Calculated properties

Formula & Case & Functional & Largest local magnetic moment (spin contribution) [μB] & E$_{strained}$ − E$_{unstrained}$ [meV atom⁻¹] & Mean in-plane stress (σ$_{xx}$ + σ$_{yy}$)/2 (negative in compression) [N/m] \\
\hline
Cr2PbGeI2 & sheet, +0.5% biaxial strain in its plane & DFT-PBE & 3.925 & 0.080 & 0.297 \\